Simulation summary

TlScSe2 (P6_3/mmc)
functional: hybrid DFT (HSE06)
computed electronic band gap: 0.84 eV

Na2LiFe2O5 (P1)
functional: DFT (r2SCAN)
computed lowest direct bandgap: 1.25 eV

rhombohedral lanthanum gallate, compare: mixture
functional: PBEsol against the same mixture
energy above the competing phase assemblage at the GGA-PBEsol level: -11 meV per atom

bismuth oxyselenide (R-3)
functional: r2SCAN+D4
magnetic moment per atom: 0.00 μB/atom

LiLu3Mg2Ga3 (Amm2)
functional: DFT (r2SCAN)
V/N: 20.7 Å^3/atom

Sr3Co2O5(OH)2 (P-1)
functional: r2SCAN+rVV10
maximum local moment m_max: 2.63 μ_B
μ_0M_s: 0.00 T

RhPS (Pca21)
functional: r2SCAN+rVV10
mass density: 6.11 g cm⁻³
formation energy with respect to competing phases: -221 meV per atom
E_coh per atom: 5.04 eV per atom
measured: RhPS (pyrite type): density 6.14 g/cm³ (298 K, X-ray density)

UCoH (Cmcm)
functional: DFT (r2SCAN)
maximum local moment m_max: 1.56 μ_B
μ_0M_s: 0.00 T
absolute value of the spin polarization at EF: 0.0 %

vanadium(III) oxyfluoride (Pnma)
functional: DFT (r2SCAN)
mass density: 4.03 g cm⁻³
formation energy with respect to competing phases: 27 meV per atom
E_coh per atom: 5.74 eV per atom
measured: VOF (rutile, P42/mnm): density 4.46 g/cm³ (directly observed density)

KNbS2 (P63/mmc)
functional: HSE06+D3
computed electronic band gap: 1.47 eV

TlMn3Te4 (P6_3/mmc)
functional: DFT (r2SCAN)
magnetic moment per atom: 0.53 μB/atom

Nb3Ir (Pm-3n)
functional: DFT (r2SCAN)
mass density: 11.46 g cm⁻³
E_coh per atom: 7.09 eV per atom
total DOS at the Fermi energy: 0.54 per eV per atom
measured: density 11.52 g/cm³

Tl2Ba2Ca2Cu3O10 (Tl-2223)
functional: DFT (r2SCAN)
mass density: 6.90 g cm⁻³
formation energy with respect to competing phases: 4 meV per atom
E_coh per atom: 4.53 eV per atom
total DOS at the Fermi energy: 0.10 per eV per atom
measured: density 6.96 g/cm³

SiO2 (I-42d)
functional: DFT-PBE
computed electronic band gap: 5.25 eV
measured: SiO2 (phase not stated): band gap 9.0 eV (300 K)

chalcopyrite zinc silicon phosphide (I-42d)
functional: a fit to the RPA's screening (on r2SCAN's bands)
range-separation parameter of the model dielectric function: 1.26 Å⁻¹

Tl3BiS3 (R3m)
functional: r2SCAN+rVV10
mass density: 7.81 g cm⁻³
formation energy with respect to competing phases: 54 meV per atom
E_coh per atom: 3.11 eV per atom